## amorphous aluminum silicon zirconium oxide (Si/(Al+Si+Zr) = 0.27, Zr/(Al+Si+Zr) = 0.06)
r2SCAN+rVV10 results
remark: a learned potential made the glass
harmonic heat capacity at 100 K: 0.223 J/g·K
harmonic heat capacity at 150 K: 0.383 J/g·K
harmonic heat capacity at 200 K: 0.523 J/g·K
harmonic heat capacity at 250 K: 0.638 J/g·K
harmonic heat capacity at 300 K: 0.731 J/g·K
harmonic heat capacity at 400 K: 0.862 J/g·K

## amorphous Si<sub>2</sub>N<sub>2</sub>O, S-for-O substitution, mean over sites
DFT-HSE06 results
remark: this method failed its lab check in oxides; a learned potential made the glass; the carrier often lies away from the defect
(1+/0) level relative to the valence band maximum: 0.31 eV
donor ionization energy (1+/0): 4.38 eV
acceptor ionization energy (0/1−): 4.00 eV
(0/1−) level's depth below the conduction band minimum: 0.69 eV